{"formula": "α-cristobalite SiO2(101) with 4.9 single silanols per nm²", "case": "band of the Si-O stretch of OH bonded to Si (mixed with the motion of the slab's own bonds; bend of OH bonded to Si; 5 modes per cell) at the reacting site before the step O-Hf(C5H5)(OH)2* + H2O → O-Hf(OH)3* + CpH (earlier: HfCp(NMe2)3 binds at O-H and loses NMe2 as HNMe2, then H2O replaces the grafted group's NMe2 with OH, releasing HNMe2 (twice)), 1.6 nm² cell", "xc": "r2SCAN+rVV10", "remark": "such values missed their lab check in r2SCAN+rVV10", "min. harmonic freq. in the band [cm^-1]": 894, "highest harmonic frequency in the band [cm^-1]": 961, "band position in the harmonic approximation with the electric vector perpendicular to the surface [cm^-1]": 942, "ν̃_harm for in-plane polarised light [cm^-1]": 928}